Simulation summary

When the (110) facet of FeRhCoGa [F-43m, no. 216] (thickness t = 8.2 Å) is calculated with r2SCAN, the net spin moment is 1.28 Bohr magnetons per atom.